Computed values

Task: estimate the r2SCAN+rVV10 result for the reaction SbH3(g) → SbH2* + H* (dissociative adsorption) at two bonded surface atoms (bare Ge and bare Ge) on otherwise hydrogen-covered germanium (110) surface (1.36 nm² supercell).
Answer: TS distance between the Sb and Ge atoms that become bonded 2.68 Å, TS distance between the H and Ge atoms that become bonded 2.04 Å, R(Sb-H) in the transition-state geometry, bond broken 1.87 Å and lower bound on the imaginary mode frequency at the first-order saddle point 706 cm⁻¹